With SevenNet-l3i5 (machine-learned potential), we obtain for ordered CdS₀.₅Se₀.₅ [P3m1] (+2.25% biaxial strain in the (0001) plane) an energy relative to the unstrained cell of 6.919 meV/atom and a mean in-plane stress, positive in tension of 1.730 GPa.
Calculations on AlInZn₃O₆ [R3m] (+1% uniaxial strain along [0001]) with r2SCAN yield an energy relative to the unstrained cell of 0.681 meV/atom and a uniaxial stress, positive in tension of 2.008 GPa.
Calculations on NiTa₂S₅ [Cmcm] (+0.5% biaxial strain in the (010) plane) with PET-OMAD-S+D3(BJ) (machine-learned potential) yield an energy relative to the unstrained cell of 0.455 meV/atom and a mean in-plane stress, positive in tension of 0.799 GPa.
Calculations on HfSSe [Pm] (-1.5% biaxial strain in the (001) plane, other dimensions held) with MACE-MPA-0+D3(BJ) (machine-learned potential) yield an energy relative to the unstrained cell of 5.181 meV/atom and a mean in-plane stress, positive in tension of -2.540 GPa.
Calculations on ordered InTe₀.₅S₀.₅ [Ima2] (+2% uniaxial strain along [100]) with PBEsol yield an energy relative to the unstrained cell of 1.991 meV/atom and a uniaxial stress, positive in tension of 1.171 GPa.
With PET-OMAD-S (machine-learned potential), we obtain for Ta₂HfC₃ [Immm] (-0.5% biaxial strain in the (001) plane) an energy relative to the unstrained cell of 0.968 meV/atom and a mean in-plane stress, positive in tension of -2.752 GPa.
Calculations on Ti₂SrBaO₆ [I4mm] (+2% biaxial strain in the (100) plane, other dimensions held) with rigid-ion Morse (force field) (remark: doubtful) yield an energy relative to the unstrained cell of 11.84 meV/atom and a mean in-plane stress, positive in tension of 7.256 GPa.
With PBEsol, we obtain for SnCs₂I₆ double perovskite (+1.5% biaxial strain in the (001) plane) an energy relative to the unstrained cell of 0.668 meV/atom and a mean in-plane stress, positive in tension of 0.173 GPa.
With MACE-MPA-0 (machine-learned potential), we obtain for ordered GaP₀.₅As₀.₅ [Cm] (-3% biaxial strain in the (100) plane, other dimensions held) an energy relative to the unstrained cell of 24.23 meV/atom and a mean in-plane stress, positive in tension of -6.185 GPa.
Calculations on PtPdNi2Ge4 [Pm] (-2.25% uniaxial strain along [010], other dimensions held) with PET-OMat-S (machine-learned potential) yield an energy relative to the unstrained cell of 4.074 meV/atom and a uniaxial stress, positive in tension of -3.832 GPa.
With PBEsol, we obtain for GaKSe₂ [I4̄2d] (+2.4% biaxial strain in the (001) plane) an energy relative to the unstrained cell of 5.311 meV/atom and a mean in-plane stress, positive in tension of 1.297 GPa.
With PET-MAD-S 1.6+D3(BJ) (machine-learned potential), we obtain for ordered Hf₀.₂₅Ti₀.₇₅O₂ [Cm] (-3.6% biaxial strain in the (001) plane, other dimensions held) an energy relative to the unstrained cell of 45.73 meV/atom and a mean in-plane stress, positive in tension of -17.49 GPa.
With LDA, we obtain for CdZnSeTe [Pmm2] (+2% biaxial strain in the (001) plane, other dimensions held) an energy relative to the unstrained cell of 7.344 meV/atom and a mean in-plane stress, positive in tension of 2.239 GPa.
Calculations on TaScO₄ [P1̄] (+0.5% uniaxial strain along [100]) with SevenNet-l3i5 (machine-learned potential) yield an energy relative to the unstrained cell of 0.184 meV/atom and a uniaxial stress, positive in tension of 1.057 GPa.
Calculations on zinc-blende GaAs [F-43m] (-2.4% biaxial strain in the (001) plane) with GFN1-xTB (tight binding) yield an energy relative to the unstrained cell of 7.630 meV/atom and a mean in-plane stress, positive in tension of -2.194 GPa.
With LDA, we obtain for ordered Ge₀.₂₅Si₀.₇₅ [P3m1] (+1.5% biaxial strain in the (0001) plane) an energy relative to the unstrained cell of 6.172 meV/atom and a mean in-plane stress, positive in tension of 3.165 GPa.